We ran r2SCAN+rVV10 on wurtzite-type Al₀.₇₅Sc₀.₂₅N with yttrium substituted on 8.33% of the cation sites ((0001) thin film under -3% biaxial strain, one quasirandom Al₃₂Sc₁₂Y₄N₄₈ supercell) and found that its effective coordination number of N is 3.7 and its average first-shell bond length of N is 1.928 Å.

When zinc-blende-type Ga₀.₇₅Sc₀.₂₅N alloyed with In at a cation fraction of 16.7% (fully relaxed Ga₂₈Sc₁₂In₈N₄₈ supercell, one special quasi-random structure) is calculated with r2SCAN+rVV10, the effective coordination number of N is 3.9 and the average first-shell bond length of N is 2.010 Å.

When wurtzite-type Al₀.₈₃Sc₀.₁₇N with indium substituted on 2.08% of the cation sites (fully relaxed Al₃₉Sc₈InN₄₈ supercell, one special quasi-random structure) is calculated with r2SCAN+rVV10, the effective coordination number of N is 3.9 and the average first-shell bond length of N is 1.919 Å.

When Zn-Hf co-doped h-BN-like GaN (25% Zn, 25% Hf of cation sites), constrained to be planar (fully relaxed Ga₂₄Zn₁₂Hf₁₂N₄₈ supercell, one special quasi-random structure) is calculated with r2SCAN+rVV10, the effective coordination number of N is 3.9 and the average first-shell bond length of N is 2.025 Å.

We ran r2SCAN+rVV10 on Al₀.₆₇Sc₀.₃₃N:In (12.5 cat%), layered hexagonal structure with the layers fixed flat (fully relaxed Al₂₆Sc₁₆In₆N₄₈ supercell, one special quasi-random structure) and found that its effective coordination number of N is 4.4 and its average first-shell bond length of N is 2.042 Å.

When Mg-Si co-doped wurtzite AlN with 8.33% Mg and 8.33% Si on the cation sites ((0001) thin film under -1% biaxial strain, one quasirandom Al₄₀Mg₄Si₄N₄₈ supercell) is calculated with r2SCAN+rVV10, the effective coordination number of N is 3.8 and the average first-shell bond length of N is 1.871 Å.

When zinc blende Al0.83Sc0.17N with La on 12.5% of the cation sites (stress-free, one quasi-random Al34Sc8La6N48 cell) is calculated with r2SCAN+rVV10, the effective coordination number of N is 3.5 and the average first-shell bond length of N is 1.949 Å.

We ran r2SCAN+rVV10 on Sr-Zr co-doped wurtzite AlN with 12.5% Sr and 12.5% Zr on the cation sites (fully relaxed Al₃₆Sr₆Zr₆N₄₈ supercell, one special quasi-random structure) and found that its effective coordination number of N is 3.5 and its average first-shell bond length of N is 1.931 Å.

We ran r2SCAN+rVV10 on Zn-Si co-doped wurtzite GaN with 16.7% Zn and 16.7% Si on the cation sites ((0001) thin film under +2% biaxial strain, one quasirandom Ga₃₂Zn₈Si₈N₄₈ supercell) and found that its effective coordination number of N is 3.7 and its average first-shell bond length of N is 1.917 Å.

When Li-Ti co-doped wurtzite AlN with 4.17% Li and 8.33% Ti on the cation sites (fully relaxed Al₄₂Ti₄Li₂N₄₈ supercell, one special quasi-random structure) is calculated with r2SCAN+rVV10, the effective coordination number of N is 3.9 and the average first-shell bond length of N is 1.896 Å.

When hafnium- and carbon-doped cubic rocksalt Al₀.₇₅Sc₀.₂₅N (8.33% of cation sites and 8.33% of anion sites, respectively) (fully relaxed Al₃₂Sc₁₂Hf₄C₄N₄₄ supercell, one special quasi-random structure) is calculated with r2SCAN+rVV10, the effective coordination number of N is 5.7, the average first-shell bond length of N is 2.103 Å, the effective coordination number of C is 5.8 and the average first-shell bond length of C is 2.122 Å.

When B-Y co-doped h-BN-like AlN (16.7% B, 16.7% Y of cation sites), constrained to be planar (fully relaxed Al₃₂B₈Y₈N₄₈ supercell, one special quasi-random structure) is calculated with r2SCAN+rVV10, the effective coordination number of N is 2.7 and the average first-shell bond length of N is 1.755 Å.

We ran r2SCAN+rVV10 on Al₀.₇₅Sc₀.₂₅N:Ga (16.7 cat%), layered hexagonal structure with the layers fixed flat (lattice-matched in plane to wurtzite (0001), biaxially strained by +2%, one SQS supercell (Al₂₈Sc₁₂Ga₈N₄₈)) and found that its effective coordination number of N is 3.9 and its average first-shell bond length of N is 1.936 Å.

We ran r2SCAN+rVV10 on tetragonal (P42/nmc) ZrO2 with Ta on 6.25% of the cation sites and N on 3.12% of the anion sites (stress-free, one quasi-random Zr30Ta2O62N2 cell) and found that its effective coordination number of N is 2.8 and its average first-shell bond length of N is 2.053 Å.

We ran r2SCAN+rVV10 on rock salt-type AlN:Ca,Si (12.5% Ca, 12.5% Si, relative to all cations) (fully relaxed Al₃₆Ca₆Si₆N₄₈ supercell, one special quasi-random structure) and found that its effective coordination number of N is 5.3 and its average first-shell bond length of N is 2.028 Å.

We ran r2SCAN+rVV10 on layered hexagonal (held flat) Al0.67Sc0.33N with Be on 2.08% of the cation sites and O on 2.08% of the anion sites (stress-free, one quasi-random Al31Sc16BeN47O cell) and found that its effective coordination number of N is 4.5, its average first-shell bond length of N is 2.003 Å, its effective coordination number of O is 4.5 and its average first-shell bond length of O is 2.133 Å.

When NaCl-type Al₀.₆₇Sc₀.₃₃N with Gd substituting 12.5% of the cations (fully relaxed Al₂₆Sc₁₆Gd₆N₄₈ supercell, one special quasi-random structure) is calculated with r2SCAN+rVV10, the effective coordination number of N is 5.1 and the average first-shell bond length of N is 2.121 Å.

When wurtzite GaN with Mg on 16.7% of the cation sites and Ti on 16.7% of the cation sites (stress-free, one quasi-random Ga32Mg8Ti8N48 cell) is calculated with r2SCAN+rVV10, the effective coordination number of N is 3.9 and the average first-shell bond length of N is 1.957 Å.

We ran r2SCAN+rVV10 on rock salt-type GaN:Ca,Ge (8.33% Ca, 8.33% Ge, relative to all cations) (fully relaxed Ga₄₀Ca₄Ge₄N₄₈ supercell, one special quasi-random structure) and found that its effective coordination number of N is 5.6 and its average first-shell bond length of N is 2.112 Å.

When Ca-V co-doped h-BN-like AlN (4.17% Ca, 2.08% V of cation sites), constrained to be planar (fully relaxed Al₄₅Ca₂VN₄₈ supercell, one special quasi-random structure) is calculated with r2SCAN+rVV10, the effective coordination number of N is 4.6 and the average first-shell bond length of N is 1.953 Å.

We ran r2SCAN+rVV10 on Mg-Ti co-doped wurtzite AlN with 16.7% Mg and 16.7% Ti on the cation sites (fully relaxed Al₃₂Mg₈Ti₈N₄₈ supercell, one special quasi-random structure) and found that its effective coordination number of N is 3.8 and its average first-shell bond length of N is 1.915 Å.

We ran r2SCAN+rVV10 on vanadium- and nitrogen-doped tetragonal HfO₂ (space group P42/nmc) with V on 12.5% of the cation sites and N on 6.25% of the anion sites (fully relaxed Hf₂₈V₄O₆₀N₄ supercell, one special quasi-random structure) (remark: the tetragonal cell is distorted, and is tetragonal only on average) and found that its effective coordination number of N is 1.1 and its average first-shell bond length of N is 1.696 Å.

When Li-Nb co-doped wurtzite GaN with 8.33% Li and 8.33% Nb on the cation sites (fully relaxed Ga₄₀Li₄Nb₄N₄₈ supercell, one special quasi-random structure) is calculated with r2SCAN+rVV10, the effective coordination number of N is 3.9 and the average first-shell bond length of N is 1.951 Å.

We ran r2SCAN+rVV10 on Be-Sn co-doped wurtzite GaN with 12.5% Be and 12.5% Sn on the cation sites (fully relaxed Ga₃₆Be₆Sn₆N₄₈ supercell, one special quasi-random structure) and found that its effective coordination number of N is 3.9 and its average first-shell bond length of N is 1.938 Å.

We ran r2SCAN+rVV10 on zinc blende GaN with Mg on 12.5% of the cation sites and Hf on 12.5% of the cation sites (stress-free, one quasi-random Ga36Mg6Hf6N48 cell) and found that its effective coordination number of N is 3.9 and its average first-shell bond length of N is 1.975 Å.

We ran r2SCAN+rVV10 on Be-Ti co-doped wurtzite AlN with 12.5% Be and 12.5% Ti on the cation sites (fully relaxed Al₃₆Be₆Ti₆N₄₈ supercell, one special quasi-random structure) and found that its effective coordination number of N is 4.0 and its average first-shell bond length of N is 1.882 Å.

When wurtzite-type Al₀.₈₃Sc₀.₁₇N with gadolinium substituted on 16.7% of the cation sites (fully relaxed Al₃₂Sc₈Gd₈N₄₈ supercell, one special quasi-random structure) is calculated with r2SCAN+rVV10, the effective coordination number of N is 3.5 and the average first-shell bond length of N is 1.956 Å.

When Ca-Ge co-doped wurtzite AlN with 25% Ca and 25% Ge on the cation sites (fully relaxed Al₂₄Ca₁₂Ge₁₂N₄₈ supercell, one special quasi-random structure) is calculated with r2SCAN+rVV10, the effective coordination number of N is 3.2 and the average first-shell bond length of N is 1.909 Å.

When Mg-Ti co-doped wurtzite AlN with 25% Mg and 25% Ti on the cation sites (fully relaxed Al₂₄Mg₁₂Ti₁₂N₄₈ supercell, one special quasi-random structure) is calculated with r2SCAN+rVV10, the effective coordination number of N is 3.8 and the average first-shell bond length of N is 1.929 Å.

We ran r2SCAN+rVV10 on Be-Hf co-doped wurtzite AlN with 25% Be and 25% Hf on the cation sites (fully relaxed Al₂₄Be₁₂Hf₁₂N₄₈ supercell, one special quasi-random structure) and found that its effective coordination number of N is 3.6 and its average first-shell bond length of N is 1.891 Å.

When Ca-Zr co-doped wurtzite AlN with 16.7% Ca and 16.7% Zr on the cation sites ((0001) thin film under -3% biaxial strain, one quasirandom Al₃₂Ca₈Zr₈N₄₈ supercell) is calculated with r2SCAN+rVV10, the effective coordination number of N is 3.5 and the average first-shell bond length of N is 1.928 Å.

When layered hexagonal (held flat) Al0.75Sc0.25N with La on 16.7% of the cation sites (clamped to the wurtzite phase's (0001) plane at +1% biaxial strain, one quasi-random Al28Sc12La8N48 cell) is calculated with r2SCAN+rVV10, the effective coordination number of N is 3.2 and the average first-shell bond length of N is 1.937 Å.